[r2SCAN] antiperovskite Ca3PbO [#221], cadmium substituting for lead, 1 out of 8 (remark: doubtful): substitution energy E_sub = 1.73 eV
[rev-vdW-DF2] WTaSe3Te [P3m1], Sb substituting for W, 1 in 4: substitution energy E_sub = 3.08 eV